First-principles data

crystal, space group, system, method, remark, result
Y3Te2Se, I4/mmm, "(110) surface, 5.9 Å film", PBEsol, -, WF 3.3 eV
TaNbO5, P2/m, "neutral Nb self-interstitial, 28-atom cell", LDA, doubtful, cell spin magnetic moment 0.053 μB; maximum site-projected spin moment 0.030 μB
Pb2HfRuO6, I4/m, "(1 0 0) face, 5.6 Å film", HSE06, "doubtful: the run may have ended in a false, metastable or unconverged electronic or spin state", calculated minimum direct band gap 1.997 eV; maximum site-projected spin moment 0.026 μB
Sc4InGaN6, Pm, "C-for-N substitution (next to 1 In and 5 Sc), 1 in 12", MACE-MPA-0 (machine-learned potential), -, substitution energy 2.9 eV
Cu4Al, I4/m, -, r2SCAN, -, lattice constant a 5.751 Å; lattice constant c 3.608 Å; ρ_calc 7.824 g/cm3; mean nearest-neighbour (NN) spacing 2.556 Å; minimum interatomic distance 2.555 Å
AlGaS3, Cc, -, HSE06, doubtful: it includes the strain energy of another functional's geometry, "E_mix (ref. Ga2S3 and Al2S3, both I41md) 1.964 meV atom⁻¹"
Rb2SrCdAs2, P-4m2, "Ga-for-Cd substitution, 1 in 4", r2SCAN, -, lattice constant a 4.970 Å; lattice constant c 8.207 Å; average of the 4 shortest interatomic distances from the doping site 2.922 Å; per-atom volume change ΔV/V0 0.367 %
ScCo2ZnGe2, P-3m1, -, r2SCAN-L, -, density of electronic states g(E) within roughly 0.4 eV on either side of the Fermi level 0.661 states/eV per atom
CoNiCu2, R-3m, "(11-20) face, 7.4 Å film", MACE-MPA-0 (machine-learned potential), -, E_surf 2.0 J/m^2
FeCoPt6Cu8, P-1, -, r2SCAN, -, V/N 13 Å³ per atom
Sc6MnBi2, P-62m, -, PBEsol, -, density of electronic states g(E) within roughly 0.4 eV on either side of the Fermi level 0.811 states/eV per atom; G_VRH 46.62 GPa; Hill-averaged Young's modulus 115.5 GPa; single-crystal elastic constant C11 132.8 GPa; single-crystal elastic constant C12 45.05 GPa; single-crystal elastic constant C13 48.07 GPa
Ge4Bi3InTe10, Pm, "neutral vacant Ge site (site 2 of 4), 36-atom cell, from the pure elements", LDA, doubtful: it includes the strain energy of another functional's geometry, formation energy E_f 1.3 eV
TiRhCuAl, F-43m, "Zn-for-Al substitution, 1 in 8", r2SCAN, -, density of electronic states g(E) within roughly 0.4 eV on either side of the Fermi level 0.671 states/eV per atom
In7GaSe7S, Pm, "neutral vacant In site (site 6 of 7), 32-atom cell, from the pure elements", r2SCAN, doubtful: it includes the strain energy of another functional's geometry, formation energy E_f 2.6 eV
Hf4Se7Te, P3m1, "neutral Hf vacancy (site 3 of 4), 36-atom cell", rVV10, -, density of electronic states g(E) within roughly 0.4 eV on either side of the Fermi level 0.352 states/eV per atom
Ge2Si5C, Cm, "(0 1 0) face, 9.2 Å film", r2SCAN+D3(BJ)+SOC, -, electron affinity χ 4.7 eV
Zr5TiZn4, P4/mmm, "(1 1 0) face, 4.6 Å film", PET-OMAD-S (machine-learned potential), -, E_surf 1.6 J/m^2
MgCoZn12, C2/m, "neutral Zn vacancy (site 2 of 4), 28-atom cell, from the pure elements", PET-OMat-S (machine-learned potential), -, formation energy E_f 0.3 eV
Lu3AlO6, R-3, "neutral Al antisite on the Lu site, 40-atom cell, from the pure elements", r2SCAN, doubtful, formation energy E_f 2.8 eV
Zr5AlSb3, P6_3/mcm, "neutral vacant Al site, 36-atom cell, from the pure elements", r2SCAN, -, formation energy E_f 1.3 eV
Sb3Se4, R-3m, "2D sheet, 2 layers", LDA, -, cleavage energy Ecl 0.3 J/m^2
SnGe, P-6m2, "neutral Sn-on-Ge antisite (site 1 of 3), 36-atom cell", HSE06, -, calculated electronic gap between occupied and empty levels 0.000 eV
YAg2Si2, I4/mmm, "Ti-for-Y substitution, 1 in 5", HSE06, doubtful, cell spin magnetic moment 1.244 μB
Mg2Rh, Cmcm, "(001) surface, 13.4 Å film", PBEsol, -, WF 3.5 eV
In3AlSb4, C2/m, "(1 0 0) face, 7.0 Å film", HSE06, doubtful, WF 4.1 eV
TeSe2, C2, -, HISS, -, calculated minimum direct band gap 2.138 eV; reciprocal of the direction-averaged inverse hole effective mass 0.339 mₑ
HfNb2Se6, -, "Ta-for-Nb substitution in a sheet, 1 in 6", PBEsol, "doubtful: the cells may differ in a second way, such as a distortion that only some of them made, so their differences needn't come from the stated change", density of electronic states g(E) within roughly 0.4 eV on either side of the Fermi level 0.419 states/eV per atom
BaCaZn, I4mm, "(100) surface, 13.5 Å film", r2SCAN+SOC, -, WF 2.7 eV
Pb8Te, I4/mmm, "(001) surface, 5.0 Å film", r2SCAN, -, mean nearest-neighbour (NN) spacing 3.230 Å; extent of the slab's atomic coordinates along the surface normal 2.305 Å; minimum interatomic distance 3.187 Å
Ti3Pt, Pm-3n, "Cd-for-Ti substitution, 8.33% Cd", r2SCAN, -, lattice constant a 5.045 Å; average of the 14 shortest interatomic distances from the doping site 2.950 Å; per-atom volume change ΔV/V0 1.350 %
Y3Rh9Sn3Si2, P-62m, "neutral vacant Rh site (12-fold site), 34-atom cell", r2SCAN, -, density of electronic states g(E) within roughly 0.4 eV on either side of the Fermi level 0.312 states/eV per atom
platinum digermanide (PtGe2), Pnnm, "(1 1 0) face, 4.2 Å film", PET-OMat-S (machine-learned potential), -, E_surf 0.8 J/m^2